Calculated properties

Within HSE, orthorhombic Nb₅B₂As (space group Fmmm, orthorhombic) is found to have an electronic density of states near the Fermi level (within about 0.4 eV) of 0.219 states/eV per atom.